## dissociative electron ionisation of an isolated NClBr$_2$ molecule into NClBr⁺, atomic bromine and 2 outgoing electrons
ωB97M-V//ωB97X-D3(BJ) results
remark: not checked against measurements
thermochemical threshold at 0 K: 10.82 eV

## gas-phase dissociative electron attachment e⁻ + IrCp(CO)(PF3) → Ir(CO)(PF3)⁻ + Cp
r²SCAN-D4//ωB97X-D3(BJ) results
remark: not checked against measurements
thermochemical threshold at 0 K: 1.88 eV

## Al adatom on Al-terminated D023 Al3Zr(001), unreconstructed, termination with the lowest surface energy
RPBE results
remark: the same calculation in r2SCAN missed its lab check on pure metals' adatoms; this ideal face wouldn't be stable in equilibrium
migration barrier: 0.48 eV
migration barrier counted from the lowest metastable state on its path: 0.18 eV

## gaseous AlF2I, 10 Pa in 100 Pa of N2
unimolecular rate theory on CCSD(T)//PBE0-D3(BJ) results
remark: the same calculation in ωB97M-V missed its lab check on main-group rates
log k upper limit (base 10, k in s⁻¹) for total one-step unimolecular decomposition at 100 °C: -33.5
log k upper limit (base 10, k in s⁻¹) for total one-step unimolecular decomposition at 200 °C: -23.8
log k upper limit (base 10, k in s⁻¹) for total one-step unimolecular decomposition at 300 °C: -17.6
log k upper limit (base 10, k in s⁻¹) for total one-step unimolecular decomposition at 400 °C: -13.3